- Pt2RhSc (space group P4/mmm, No. 123), uniaxially strained by -2% along [100]: HISS computed band gap 0.00 eV